Computed values

compound, case, theory, remark, net areal density of Ru atoms added per cycle at 200 °C [atoms/nm²], net areal density of Ru atoms added per cycle at 300 °C [atoms/nm²], net areal density of Ru atoms added per cycle at 400 °C [atoms/nm²]
Ru-on-Ru(0001) thermal ALD (Ru(η4-C4H6)(PhEt) → O2 → CH3OH), "doses: 10 Pa for 2 s then 100 Pa for 10 s then 100 Pa for 10 s, with 5 s purges, PhEt: ethylbenzene", a mean-field microkinetic model on rev-vdW-DF2 (worse than guessing on published processes), "this model missed its lab check; the precursor already loosens a ligand as it lands; the model has no sink for the precursor's carbon, so any that stays limits growth; self-limited growth", 1.9, 1.7, 1.2